{"compound": "V_O defect in a stack of a-HfO₂ sandwiched between W(110) electrodes", "system": "interface #1, 4.1 Å from the electrode's outermost atomic layer, in amorphous HfO₂, CN = 4 (Hf), 8.8×10¹³/cm²", "method": "DFT-r2SCAN", "remark": "one site in one model; includes a wider rearrangement of the stack; not checked against measurements", "E^f at EF of the metal electrode, vs. O₂ molecules [eV]": 5.25, "energy cost of moving oxygen from this site to an interstitial site deep in the electrode (negative when favourable) [eV]": 5.42, "energy to move O from this site to the nearer interface (negative if favorable) [eV]": 0.74}
{"compound": "Cl on O's site in a stack of amorphous HfO₂ between TaN(001) electrodes with 4.8 more O per nm²", "system": "N = 8.0×10¹³ cm⁻², 2.0 Å from the electrode's outermost plane at interface 1, site with 2 Hf and 1 Ta bonds", "method": "DFT-PBEsol", "remark": "one site in one model; includes a wider rearrangement of the stack; not checked against measurements", "ΔEf at the gate-electrode Fermi level, Cl₂ and O₂ molecules as references [eV]": 3.20}
{"compound": "V_O defect in a stack of a-HfO₂ sandwiched between Ru(0001) electrodes", "system": "interface #1, 9.3 Å from the electrode's outermost atomic layer, in amorphous HfO₂, CN = 3 (Hf), 10.5×10¹³/cm²", "method": "DFT-HSE06", "remark": "one site in one model; includes a wider rearrangement of the stack; a lone defect's would differ; run without spin; not checked against measurements", "E^f at EF of the metal electrode, vs. O₂ molecules [eV]": 3.08, "energy cost of moving oxygen from this site to an interstitial site deep in the electrode (negative when favourable) [eV]": 4.15, "energy to move O from this site to the nearer interface (negative if favorable) [eV]": -0.41}
{"compound": "W on Hf's site in a stack of orthorhombic Hf0.5Zr0.5O2 between W(001) electrodes", "system": "1.7 Å from the outer electrode plane, interface 1, nearest neighbours 6 O, 7.5×10¹³ per cm²", "method": "DFT-PBEsol", "remark": "one site in one model; the defect moves or rebonds away from this site; includes another atom's leaving its site; not checked against measurements", "formation energy at the electrode's Fermi level (against bcc W and hcp Hf) [eV]": 2.28}
{"compound": "an N vacancy in a stack of orthorhombic Hf0.5Zr0.5O2 between TiN(111) electrodes with 5.6 more O per nm²", "system": "1.1 Å inside the electrode from interface 1, at a site bonded to 6 Ti, 6.3×10¹³ per cm²", "method": "DFT-PBEsol", "remark": "one site in one model; not checked against measurements", "E^f at EF of the metal electrode, vs. N₂ molecules [eV]": 3.57}
{"compound": "oxygen vacancy in TiN(001)/a-Al₂O₃/TiN(001) stack with oxygen content raised by 5.2 atoms per nm²", "system": "N = 8.6×10¹³ cm⁻², 1.9 Å from the electrode's outermost plane at interface 1, site with 2 Al and 1 Ti bonds", "method": "DFT-r2SCAN", "remark": "one site in one model; includes a wider rearrangement of the stack; not checked against measurements", "E^f at EF of the metal electrode, vs. O₂ molecules [eV]": 5.91, "energy cost of moving oxygen from this site to an interstitial site deep in the electrode (negative when favourable) [eV]": 7.41, "scavenging energy for moving this site's O into an existing N vacancy in the electrode (negative = favourable) [eV]": 1.05, "energy to move O from this site to the nearer interface (negative if favorable) [eV]": 3.67}
{"compound": "N_O in the TiN(001)/m-ZrO₂(010)/TiN(001) stack with 5.5 excess O per nm²", "system": "interface #1, 4.6 Å from the electrode's outermost atomic layer, in the monoclinic phase of ZrO₂, CN = 3 (Zr), 9.2×10¹³/cm²", "method": "DFT-HSE06", "remark": "one site in one model; not checked against measurements", "ΔEf at the gate-electrode Fermi level, N₂ and O₂ molecules as references [eV]": 3.92}
{"compound": "interstitial H in a stack of amorphous HfO2 and amorphous SiO2 between TiN(001) electrodes with 1.7 more O per nm²", "system": "3.2 Å inside the electrode from interface 1 (with the amorphous HfO2), 8.6×10¹³ per cm²", "method": "DFT-HSE06", "remark": "one site in one model; not checked against measurements", "E^f at EF of the metal electrode, vs. H₂ molecules [eV]": 2.28}
{"compound": "Mo vacancy in a stack of amorphous Al2O3 between Mo(110) electrodes with 6.2 more O per nm²", "system": "in the electrode, 4.4 Å from interface 1, coordinated by 14 Mo, 8.9×10¹³ cm⁻²", "method": "DFT-PBEsol", "remark": "one site in one model; not checked against measurements", "formation energy at the electrode's Fermi level (against bcc Mo) [eV]": 3.02}
{"compound": "N on O's site in a stack of monoclinic HfO2(001) between TaC(001) electrodes", "system": "2.1 Å from the electrode's outer plane at interface 1, at a site bonded to 2 Hf + 1 Ta, 7.5×10¹³ per cm²", "method": "LAK", "remark": "one site in one model; not checked against measurements", "ΔEf at the gate-electrode Fermi level, N₂ and O₂ molecules as references [eV]": 2.96}
{"compound": "an O vacancy in a stack of amorphous HfO2 between Pt(111) electrodes", "system": "3.7 Å from the electrode's outer plane at interface 2, in the amorphous HfO2, at a site bonded to 4 Hf, 9.9×10¹³ per cm²", "method": "LAK", "remark": "one site in one model; includes another atom's leaving its site; includes a wider rearrangement of the stack; run without spin; not checked against measurements", "E^f at EF of the metal electrode, vs. O₂ molecules [eV]": 2.40, "energy cost of moving oxygen from this site to an interstitial site deep in the electrode (negative when favourable) [eV]": 3.37, "energy to move O from this site to the nearer interface (negative if favorable) [eV]": 0.94}
{"compound": "Al on Mo's site in a stack of monoclinic HfO2(010) between Mo(110) electrodes with 5.6 more O per nm²", "system": "at interface 1 in the electrode's terminating plane, bound to 9 Mo + 2 O, defect density 9.4×10¹³ per cm²", "method": "DFT-r2SCAN", "remark": "one site in one model; not checked against measurements", "formation energy at the electrode's Fermi level (against fcc Al and bcc Mo) [eV]": -1.16}